Calculated properties

We ran r2SCAN on MnAu4 (space group Immm) and found that its site moments (Mn) is 4.22 μB. In experiments on MnAu4 (I4/m), the ordered moment is 4.15 μB (for Mn, ordered alloy).